Calculated properties

DFT (r2SCAN) predicts that the (11-20) surface of AlBSb2 (space group R3m) (6.0 Å film) has an average DOS within approximately ±0.2 eV of the Fermi level of 0.185 states/eV per atom.

DFT-PBEsol gives ScTaO4 (space group Cmmm) a volume per atom of 11.8 Å3/atom.

DFT (r2SCAN) predicts that the (010) surface of Cd2SiO4 (space group Pbam) (14.6 Å film) has a γ_surf of 1.48 J/m².

PW91 predicts that the monoclinic Pb₃Se₂Te(010) surface (space group C2/m, #12) (20.2 Å thick film) (remark: doubtful: it includes the strain energy of another functional's geometry) has a γ_surf of 0.32 J/m².

MACE-MPA-0 (machine-learned potential) gives monoclinic yttrium tantalum oxide (YTaO₄) (space group P2₁, #4) (remark: without LO-TO splitting) a highest optical phonon frequency at Γ of 761 cm-1. As measured, YTaO4 (M fergusonite (monoclinic)) has a highest zone-centre phonon of 825 cm⁻¹ (Raman-active modes only, Raman spectroscopy).

HSE06@PBE gives tetragonal Al₄As₃PO₁₆ (space group I4̄, #82) a computed band-gap energy of 6.20 eV.

DFT-PBEsol predicts that substitutional Sn on the Al site (Sn_Al) (site 3 of 7) in monoclinic ordered Ta₀.₅Nb₀.₅Al₃ (space group C2/m, #12) (dopant: Sn, 8.33%) has a lattice parameter a of 14.43 Å, a b-axis lattice constant of 3.861 Å, a c lattice constant of 9.421 Å, an average nearest-neighbor distance at the 12-coordinate dopant site of 2.901 Å and a relative variation of the volume per atom of 2.607 %.

MACE-MPA-0 (machine-learned potential) predicts that rhombohedral ordered InGa₀.₅Al₀.₅O₃ (space group R3, #146) has a G_VRH of 81.32 GPa, a Young's modulus (Voigt–Reuss–Hill average) of 210.1 GPa, a C11 of 320.3 GPa, a C12 of 146.1 GPa, a C13 of 91.98 GPa and a C33 of 241.4 GPa.